DFT results

When HfSSe in P3m1 (-1.2% biaxial strain in the (0001) plane) is calculated with MACE-MPA-0+D3(BJ) (machine-learned potential), the energy relative to the unstrained cell is 3.190 meV/atom and the mean in-plane stress, positive in tension is -1.918 GPa.
We ran GFN1-xTB (tight binding) on As1 B6 P5 in Cm, #8 and found that its elastic Debye temperature is 900.4 K.
We ran PET-OMat-S (machine-learned potential) on Ag1 Cu1 Pd2 in Fm-3m, #225 and found that its lowest optical phonon at the zone centre (negative if imaginary) is 134.9 cm⁻¹.
When epsilon-TiH2 in I4/mmm, #139 is calculated with DFT-PBE (remark: doubtful), the mean Fermi velocity is 2.139 10⁵ m/s.
We ran DFT (r2SCAN) on C1 Ti1 W1 in Pna2_1, #33 and found that its density of states within about 0.4 eV of the Fermi level is 0.395 states/eV per atom.
When Br6 K2 Se1 in Fm-3m, #225 (+1% strain along the [110] axis, no transverse cell relaxation) is calculated with PBE0, the calculated band gap is 3.13 eV.
When Al8 Co1 Ni7 in Pmmm, #47 is calculated with LAK, the magnetic moment is 0.08 μB per atom.
We ran DFT-PBEsol on Nb1 W1 in Pm-3m, #221 (lattice parameters set to WMo values) and found that its density of states within about 0.2 eV of the Fermi level is 0.495 states/eV per atom, its mean Fermi velocity is 9.499 10⁵ m/s, its Drude plasma energy (mean over directions) is 8.937 eV and its resistivity times mean free path, ρλ (mean over directions) is 6.214 10⁻¹⁶ Ω m².
When HfZr3O8 in I-42m (-0.8% biaxial strain in the (110) plane) is calculated with DFT-PBE (remark: doubtful), the hole mass (harmonic mean over directions) is 1.562 m_e.
We ran DFT-PBEsol on PbSi5Ge6 in C2 and found that its formation energy is 0.09 eV per atom.
We ran DFT (LDA) on Hf1 O4 Si1 in Fmmm, #69 ((100) in-plane biaxial strain of +1.2%) (remark: doubtful) and found that its hole mass (harmonic mean over directions) is 1.633 m_e.
When Co1 Ni1 Si4 in P4/mmm, #123 is calculated with LAK, the volume is 12.9 Å³ per atom.
We ran DFT (r2SCAN) on GaAl3As4 in Cm and found that its electron effective mass is 0.17 electron masses.
When ScMn6Sn6 in P6/mmm (no spin) is calculated with DFT-PBEsol (remark: doubtful), the density of states within about 0.4 eV of the Fermi level is 1.638 states/eV per atom.
We ran MACE-MPA-0+D3(BJ) (machine-learned potential) on Al1 Ga2 N3 in P3m1, #156 ((0001) in-plane biaxial strain of +4.5%) and found that its energy relative to the unstrained cell is 54.39 meV/atom and its mean in-plane stress, positive in tension is 16.49 GPa.
When MoRu2IrO8 in Pmmm is calculated with DFT-PBE, the volume is 10.9 Å³ per atom.
When Al1 N7 Sc4 Y2 in Imm2, #44 (uniaxial [100] strain of +2%) is calculated with DFT-PBE, the energy relative to the unstrained cell is 4.944 meV/atom and the uniaxial stress, positive in tension is 6.570 GPa.
When Hf1 Li2 O6 Te1 in R3, #146 is calculated with revTPSS (remark: doubtful), the hole mass (harmonic mean over directions) is 2.378 m_e.
When Ag1 Cu3 O2 in Cmce, #64 ((001)-plane biaxial strain: +2%, cell clamped out of plane) is calculated with DFT (r2SCAN), the hole mass (harmonic mean over directions) is 0.607 m_e and the mean in-plane stress, positive in tension is 3.445 GPa.
When Mg1 O4 Si1 Zn1 in Imma, #74 is calculated with DFT (r2SCAN), the longest distance from Mg to its first shell of neighbours is 2.071 Å.
We ran SevenNet-l3i5+D3(BJ) (machine-learned potential) on F1 H2 La1 in P6/mmm, #191 (uniaxial [11-20] strain of -3%) and found that its volume is 16.3 Å³ per atom.
When C1 Si5 in I-4m2, #119 (uniaxial [001] strain of +1%) is calculated with DFT (r2SCAN), the volume is 16.6 Å³ per atom.
When B2 Fe1 Ni1 in Amm2, #38 (+1.5% shear, axes [001] and [010]) is calculated with DFT (r2SCAN), the magnetic moment is 0.35 μB per atom.
When Al2 In1 Sc1 Se6 in R3, #146 is calculated with DFT-PBEsol, the bulk modulus is 73 GPa.
When Ti2Fe4InAs in R-3m is calculated with MACE-MPA-0 (machine-learned potential) (remark: without LO-TO splitting), the highest zone-center phonon is 271 cm⁻¹.
When Ge1 Mg2 O8 Sn2 in C2/m, #12 is calculated with TPSS, the volume is 12.7 Å³ per atom.
When Mg2 N2 O7 in C2/m, #12 is calculated with MACE-MPA-0+D3(BJ) (machine-learned potential), the formation energy is -1.09 eV per atom.
When Al2 Cu1 In1 O4 in P-6m2, #187 is calculated with DFT (r2SCAN), the bulk modulus is 176 GPa.
When HfMoCSi in R3m is calculated with revTPSS, the density of states within about 0.2 eV of the Fermi level is 0.438 states/eV per atom and the mean Fermi velocity is 3.683 10⁵ m/s.
We ran DFT-PBEsol on Al1 Co4 W1 in F-43m, #216 and found that its volume is 11.4 Å³ per atom.
We ran PBE+U on O8 Pb1 V4 in C2/m, #12 and found that its lattice constant a is 10.56 Å, its lattice constant b is 5.928 Å, its lattice constant c is 7.010 Å and its β of the conventional cell is 120.2 °.
We ran DFT (LDA) on NiAs-type CoS in P6_3/mmc, #194 (lattice parameters set to CrS values) and found that its density of states within about 0.2 eV of the Fermi level is 0.705 states/eV per atom and its mean Fermi velocity is 2.816 10⁵ m/s.